Simulation summary

Task: estimate the HSE06 ΔSCF on r2SCAN+rVV10 geometries result for a C atom (in C2F3O2; bonded to 2 O and C) of reacted CF3COOH (split into C2F3O2 (on Al) and H (on O)) on clean α-Al₂O₃(0001) surface (0.73 nm⁻² coverage) (remark: its lab check passed, but had no case like this; other products may be lower; less sure, as electrons probably drifted into a level that the hole pulls down).
Answer: BE(C 1s) relative to E_vac of the surface prior to adsorption (single-line experimental calibration) 294.73 eV

Task: estimate the r2SCAN+rVV10 result for the reaction Si-CH3 + HBr → Si-Br + CH4 of one molecule with one Si-CH3 bond in hydrogenated amorphous SiCN with 39 atomic percent hydrogen (simulated as Si₃₆N₂₂C₂₈H₅₄) (in the TS for one 1.88 Å bond picked for low TS energy, with 1 N and 3 C on the attacked Si and 3 H and 1 Si on the leaving C, whose other bonds make 106°, 112° and 116° with the reacting bond) (remark: the glass is a bond-switching model).
Answer: Bader atomic charge Q of the attacked silicon centre 2.81 e, Bader charge on the leaving C atom -0.70 e, Bader charge of the molecule-derived Br -0.61 e and q_Bader(transferred H) 0.28 e

Task: estimate the harmonic transition-state theory on rev-vdW-DF2 result for AlH(CH₃)₂I* → AlH(CH₃)₂* + I* on the Al-terminated Al₃Ta(110) surface (remark: this method missed its lab check on barriers; the barrier may be too low, as DFT didn't follow the whole path).
Answer: base-10 logarithm of the forward reaction rate constant in s⁻¹ at 200 °C 7.8, base-10 logarithm of the forward reaction rate constant in s⁻¹ at 300 °C 8.5, base-10 logarithm of the forward reaction rate constant in s⁻¹ at 400 °C 9.0 and common logarithm of the rate constant of the back reaction in s⁻¹ per site, at 300 °C and unit coverages 6.1

Q: What does hybrid DFT (HSE06) give for a vacancy of C in 3C-SiC in F-43m (3C polytype, charge +1, spin 1/2, about Cs symmetry)?
A: The spin population summed over all C atoms is 0.29 electrons and the spin population summed over all Si atoms is 0.71 electrons.

Q: What does DFT (PBEsol) give for the Si vacancy on Si-terminated fluorite NiSi2(111) (unreconstructed surface, lowest-energy termination) (remark: the same calculation in r2SCAN missed its lab check on pure metals' adatoms; which defect holds an off-stoichiometry is unsure; this ideal face wouldn't be stable in equilibrium)?
A: The activation energy for diffusion (formation + migration), stoichiometric crystal at 300 °C is 1.81 eV.

Q: What does transition-state theory with Eckart tunneling on CCSD(T)//ωB97X-D3(BJ) give for the gas-phase reaction H2O + Si(NH2)(OSiH3)3 → NH3 + Si(OH)(OSiH3)3 (second reactant: a molecular model of an amino group on oxide; surface modeled: silicon oxynitride) (remark: not checked against measurements)?
A: The log10 of the bimolecular rate constant in cm³/(molecule·s) at 100 °C (high-pressure limit) is -29.2, the log10 of the bimolecular rate constant in cm³/(molecule·s) at 200 °C (high-pressure limit) is -26.2, the log10 of the bimolecular rate constant in cm³/(molecule·s) at 300 °C (high-pressure limit) is -24.2 and the log10 of the bimolecular rate constant in cm³/(molecule·s) at 400 °C (high-pressure limit) is -22.8.

Q: What does LAK on r2SCAN geometries give for GaAs (space group F-43m) doped with 3.4×10²⁰ cm⁻³ S occupying 1.56% of the As sublattice (periodic neutral impurities, r2SCAN lattice of the undoped host, spin-orbit coupling neglected) (remark: not checked against measurements)?
A: The VBM energy of the doped crystal relative to the pristine VBM, after alignment at the host cores is -0.035 eV, the unfolded spectral weight of the valence band maximum is 98 %, the S character at the top of the valence band is 0.5 %, the conduction-band shift ΔE_c relative to the undoped crystal, aligned at the host cores is -0.135 eV, the remaining spectral weight at the bottom of the conduction band is 76 % and the proportion of the CBM wavefunction residing on S is 3.3 %.

Q: What does HSE06 band edges on the r2SCAN+rVV10 line-up give for a shorted capacitor of polar (Pca21) HfO2 (001) between Ti-ended TiN(111) electrodes (8 cation planes thick, rock-salt TiN strained to fit the film, abrupt single-domain model, polarization counted from cubic fluorite) (remark: this method missed its lab check)?
A: The electron injection barrier at the electrode from which the polarization points away is 1.62 eV, the n-type SBH (polarization into the interface) is 1.61 eV, the Φ_p (P pointing away from the interface) is 4.53 eV and the Φ_p (P pointing toward the interface) is 4.54 eV.

Q: What does transition-state theory with Eckart tunneling on ωB97M-V//ωB97X-D3(BJ) give for the gas-phase protolysis InCp + HCOOH → In(HCOO) + CpH (remark: this method missed its lab check on rates)?
A: The log10 of the per-collision reaction probability at 100 °C in the high-pressure limit is -11.3, the log10 of the per-collision reaction probability at 200 °C in the high-pressure limit is -10.0, the log10 of the per-collision reaction probability at 300 °C in the high-pressure limit is -9.1 and the log10 of the per-collision reaction probability at 400 °C in the high-pressure limit is -8.4.

Task: estimate the HISS result for interstitial hydrogen complexed with interstitial fluorine in quartz (SiO₂) in P3₂21 (total magnetic moment 1 μB for q = +1 and 0 μB for q = 0, metastable configuration at q = +1) (remark: such values missed their lab check).
Answer: effective phonon frequency ħΩ for charge state +1 in the +1/0 configuration coordinate diagram 29 meV, E_rel (q = 0, from the q = +1 geometry) 2.04 eV, Huang–Rhys S of the final charge state 0 after a vertical transition at the geometry of charge state +1 45, effective phonon frequency ħΩ for charge state 0 in the +1/0 configuration coordinate diagram 41 meV and free-to-bound emission linewidth at 0 K (electron capture in charge state +1) 0.76 eV

Q: What does optB88-vdW on rev-vdW-DF2 geometries give for an ordered monolayer of the amine C12H27N (R-NH2 → RNH2*, R = dodecyl) on bare Ru(0001) (remark: not checked against measurements; a small difference, which magnifies errors)?
A: The reaction energy per additional molecule as coverage goes from 3.97 to 4.54 nm⁻² (negative if favourable) is -1.8 eV and the reaction energy per additional molecule as coverage goes from 4.54 to 5.29 nm⁻² (negative if favourable) is -1.8 eV.

Q: What does LAK on r2SCAN geometries give for an In atom (bonded to 5 O at 2.07 to 2.28 Å) in amorphous indium gallium zinc oxide with an atomic ratio of In:Ga:Zn = 2:1:1 (pristine structure from quench run 4) (remark: such values missed their lab check, which had only other elements; a learned potential made the glass)?
A: The nuclear quadrupole interaction constant C_Q(¹¹⁵In) is -193 MHz.

Task: estimate the r2SCAN on r2SCAN+rVV10 geometries result for a freestanding HfO₂ membrane with (011) faces and 8 cation layers, derived from the polar oIII polymorph (Pca2_1) (polar c axis, coverage of 1 HCl per 37 Å² on each face) (remark: not checked against measurements; includes the effect of the field from its faces' net charge; it may have no barrier to the lower form; rough, as the bare film leaves this phase; only metastable).
Answer: mean HCl uptake energy per molecule, relative to the adsorbate-free film (negative if downhill) -1.485 eV

Q: What does RPBE//rev-vdW-DF2 give for the reaction Rh(cod)(Cp)* + O* → Rh(cod)* + cyclo[CH(O)CHCHCHCH]* on Rh(111) precovered with 7.6 O per nm² (1.57 nm² cell, cod: 1,5-cyclooctadiene) (remark: the layer rearranges into a higher form than its reference, and a lower one may exist; the barrier may be too high, as the path starts above the reactants' lowest state; the search may have missed a lower arrangement of the layer; the barrier may be too low, as DFT didn't follow the whole path; the path may rise further; only an estimate, as no saddle converged)?
A: The transition-state energy relative to the separately adsorbed reactants is 3.15 eV.

Task: estimate the DFT (LDA) result for monoclinic HfO₂, space group P21/c, doped with magnesium (3.12% of cation sites) and containing 1.56% compensating oxygen vacancies (epitaxial constraint: polar phase (001), biaxial strain -1%, orientation of lowest energy for this phase, 1 SQS, Hf₃₁MgO₆₃) (remark: not checked against measurements).
Answer: calculated band gap E_g (counting any defect levels) 3.96 eV

Task: estimate the scalar-relativistic LDA result for a free pair of neutral iron and iodine atoms (lowest state found, impact parameter b = 0, vs. E_cm) (remark: not checked against measurements).
Answer: apsis of the collision at 1 eV 1.779 Å, apsis of the collision at 3 eV 1.710 Å, apsis of the collision at 10 eV 1.563 Å, apsis of the collision at 30 eV 1.362 Å, apsis of the collision at 100 eV 1.097 Å and apsis of the collision at 300 eV 0.862 Å

Task: estimate the r2SCAN+rVV10 result for perovskite-phase BaTiO₃ with Zr occupying 1 of the Ti sites in 8 formula units (R3m symmetry, under stress-free conditions) (remark: not checked against measurements).
Answer: effective number of nearest neighbors around Ti 5, largest deviation of Ti from its ideal lattice site 0.20 Å, average Zr bond length 2.090 Å, min. Zr bond length 2.075 Å, effective number of nearest neighbors around Zr 6 and largest deviation of Zr from its ideal lattice site 0.06 Å

Q: What does DFT (r2SCAN) give for a Ga atom (bonded to 4 O; 3.55 Å from the defect) at interstitial H (charge +1; as a hydroxyl; nearest metals Zn at 2.4 Å, In at 2.6 Å, In at 2.7 Å, Zn at 2.9 Å and Zn at 3.0 Å) in melt-quenched amorphous InGaZnO₄ (quench rate 3 K/ps) (remark: not checked against measurements; a learned potential made the glass; without the cell's charged background, about 0.2 eV higher per unit of positive charge; with the core hole its sign may differ)?
A: The initial-state gallium 1s core-electron binding energy minus its mean value in the film without defects is 0.11 eV and the Ga 1s binding energy shift in the initial-state approximation, relative to the same atom without the defect is 0.30 eV.

Task: estimate the ωB97M-V//ωB97X-D3(BJ) result for gaseous VMe4 (name: tetramethylvanadium).
Answer: V 3d AO contribution to the ionized MO (vertical ionization) 92 %, H 1s AO contribution to the ionized MO (vertical ionization) 6 % and rms radius of the orbital vacated by ionization without geometry relaxation 1.1 Å

Q: What does ωB97M-V/SMD//B3LYP-D4 with no outer waters give for the aqueous equilibrium [HfCl(H2O)7]³⁺ + Cl⁻ ⇌ [HfCl2(H2O)5]²⁺ + 2 H2O (remark: this method missed its lab check; the method's mean absolute error on like measurements is 8.1 log units)?
A: The log stability constant (log₁₀ K) at 25 °C is 8.0 and the Δ_rG° at 25 °C is -45.8 kJ mol⁻¹.

Q: What does r2SCAN ΔSCF give for an In atom (with a share of the trapped electrons; neighbours O at 2.10, 2.16 and 2.35 Å; nearest metal Zn at 2.76 Å; 2.58 Å from the defect) at interstitial H (charge -1; as a hydroxyl; nearest metals Ga at 2.4 Å, Zn at 2.5 Å, Zn at 2.5 Å, In at 2.6 Å and Ga at 2.8 Å) in amorphous indium gallium zinc oxide with an atomic ratio of In:Ga:Zn = 1:2:1 (remark: not checked against measurements; a learned potential made the glass; metals trap two of the electrons, and in HSE06 such forms are almost never as stable as charge +1; without the cell's charged background, about 0.2 eV higher per unit of positive charge)?
A: The ΔE_B(In 3d) with respect to the pristine-film In average is -0.32 eV.

Task: estimate the DFT (LDA) result for t-ZrO₂ (P42/nmc) with 3.12% N on the anion sites and 1.56% compensating O vacancies (per O site) (coherent with the polar phase's (111) plane at 0% biaxial strain, in its own energetically preferred orientation, Zr₃₂O₆₁N₂ simulation cell) (remark: not checked against measurements).
Answer: one third of the trace of the optical dielectric tensor 5.70

Q: What does hybrid DFT (HSE06) give for interstitial H near the interface of amorphous HfO2 on amorphous InGaZn4O7 (6.4 Å into the amorphous InGaZn4O7 from interface 2, bonded to 1 O at charge +1, bonded to 1 Ga at charge -1) (remark: one site in one model; a metastable level; the glass itself may hold the carrier; this method missed its lab check; includes rebonding)?
A: The energy of the vertical 0 → -1 charge transition level measured from the valence band edge of amorphous InGaZn₄O₇ is 3.17 eV, the reorganisation energy released in charge state -1 after vertical charge transition from 0 is 1.55 eV, the energy of the vertical -1 → 0 charge transition level measured from the valence band edge of amorphous InGaZn₄O₇ is 0.34 eV, the reorganisation energy released in charge state 0 after vertical charge transition from -1 is 1.28 eV and the configuration-coordinate difference ΔQ between the 0 and -1 charge states is 5.8 amu^½ Å.

Q: What does r2SCAN + Landauer transport give for the W/TaN/W trilayer of bcc W(110) and Ta-terminated rock-salt TaN(111), 3 atomic planes thick (bottom-up layer order, 6:5:6 surface meshes in the common cell, largest strain 1.3%, in-plane misorientation of close-packed rows 19° between layers 1 and 2 and 19° between layers 2 and 3) (remark: this method missed its lab check on sharp joins of pure metals; an idealized interface)?
A: The resistance–area product (RA) is 2.53 fΩ m², the mean electron reflection probability is 67.2 % and the Landauer G/A is 0.2653 ×10¹⁵ S/m².

Q: What does r2SCAN on HSE06 geometries give for interstitial oxygen in β-Si₃N₄ in P6₃/m (q = +1, S = 1/2, approximately C1 symmetry)?
A: The spin population summed over all N atoms is 0.77 electrons, the spin population summed over all O atoms is 0.21 electrons and the spin population summed over all Si atoms is 0.02 electrons.

Q: What does ωB97M-V/SMD//B3LYP-D4 give for the sixth transition state in the aqueous cleavage of the Si-N bond of Si(NHSiH3)F2-NHSiH3 (a cluster model of silicon nitride) by water (helped by H3PO4) (3 further explicit waters, etchant at 1 mol/L, associative path; at this point: Si-O breaks and 3 H transfers)?
A: The Si–N(leaving group) Wiberg bond index is 0.50, the charge of the central Si in Knizia's intrinsic atomic orbital scheme is 1.92 e and the leaving N atom charge (IAO) is -0.93 e.

Q: What does r2SCAN+rVV10 give for one H2O molecule in amorphous Si₂N₂O network (most favorable site in one cell, center to nearest glass atom 2.23 Å before insertion, shortest contact after insertion 1.69 Å for H–N, no thermal motion) (remark: a learned potential made the glass; for the intact gas, which may also react with the glass)?
A: The highest harmonic normal-mode frequency of the gas species with the glass network fixed is 3540 cm^-1, the 2nd highest guest harmonic frequency in the frozen-host approximation is 2920 cm^-1, the 3rd highest harmonic vibrational wavenumber of the guest in the rigid glass is 1550 cm^-1, the harmonic vibrational frequency of the guest's 4th highest mode with the glass atoms frozen is 900 cm^-1, the harmonic vibrational frequency of the guest's 5th highest mode with the glass atoms frozen is 790 cm^-1 and the harmonic vibrational frequency of the guest's 6th highest mode with the glass atoms frozen is 560 cm^-1.

Q: What does r2SCAN+rVV10 give for monoclinic (P21/c) Hf₀.₅Zr₀.₅O₂ with V on 12.5% of cation sites and N on 6.25% of anion sites (zero pressure, one Hf₁₄Zr₁₄V₄O₆₀N₄ SQS)?
A: The effective coordination number around O is 3.2, the average bond length of O is 2.101 Å, the effective coordination number around N is 1.0 and the average bond length of N is 1.657 Å.

Task: estimate the rev-vdW-DF2 result for the loss of one B atom from adsorbed BN(CH₃)₂ to the Mo(321) surface, leaving N(CH₃)₂* and B* (remark: not checked against measurements).
Answer: energy of reaction with all species adsorbed separately 0.11 eV

Q: What does DFT (LDA) give for SrTiO₃ perovskite (2 N_O + 1 O vacancy per 8 f.u.) (zero-stress geometry in P1, lowest-energy atomic arrangement found, axes chosen so that a_pc ≤ b_pc ≤ c_pc) (remark: not checked against measurements; functionals disagree on whether it's polar; the cell is polar, so this may be a frozen ferroelectric's response; omits the quantum motion that keeps real SrTiO3 non-polar; includes local shifts around the defects)?
A: The ionic polarisation using formal charges is 5.5 μC/cm2.

Task: estimate the r2SCAN+rVV10 result for a C atom (bonded to 3 H and C) of intact adsorbed EtSH on clean NiSi(010) (Pnma setting, b the shortest axis) (0.89 nm⁻² coverage) (remark: the thin slab distorts; the surface is metastable, as it has a lower form; at best metastable, as a reacted form is lower).
Answer: interatomic distance between bonded C and H atoms 1.09 Å, length of the C–C bond 1.51 Å and height z (z = 0 at the top heavy atom of the adsorbate-free surface) 3.5 Å

Task: estimate the ωB97X-D3(BJ) result for gaseous PdCl2(PMe3)⁺ (doublet, cation of: dichloro(trimethylphosphine)palladium).
Answer: zero point energy (ZPE) 3.234 eV